Hg3AlBr4 (space group P-1) | r2SCAN+D4 | ΔH_f: -0.8 eV per atom
CrP2O7 (space group P21) | r2SCAN+rVV10 | ΔH_f: -2.3 eV per atom
Li9Fe2Pd9 (space group P4mm) | r2SCAN | ΔH_f: -0.3 eV per atom
La2Ac3Sb3As (space group P63/mcm) | r2SCAN | ΔH_f: -1.3 eV per atom
BaCoO2 (space group I-42d) | r2SCAN+U | ΔH_f: -2.0 eV per atom
LiLu4RhSi4 (space group P21/m) | r2SCAN | ΔH_f: -0.8 eV per atom
CaB2C2 (space group I4/mcm) | r2SCAN | ΔH_f: -0.4 eV per atom
KNaRh4As4 (space group P4/mmm) | r2SCAN | ΔH_f: -0.7 eV per atom
Ti2VH7 (space group P-3m1) | PBEsol | ΔH_f: -0.4 eV per atom
CsTi2F6 (space group C2/c) | r2SCAN+U | ΔH_f: -3.5 eV per atom
Hf3TiGe2 (space group P42/mmc) | r2SCAN | ΔH_f: -0.7 eV per atom
EuBCO (Ba2EuCu3O7) | r2SCAN | ΔH_f: -1.9 eV per atom
orthorhombic perovskite CaZrS3 | r2SCAN+rVV10 | ΔH_f: -2.1 eV per atom
KNi3TlS2 (space group R-3m) | r2SCAN+rVV10 | ΔH_f: -0.5 eV per atom
Pb5Bi2O8 (space group P4mm) | r2SCAN+rVV10 | ΔH_f: -1.2 eV per atom
RbCuGeS3 (space group P2221) | r2SCAN+rVV10 | ΔH_f: -0.7 eV per atom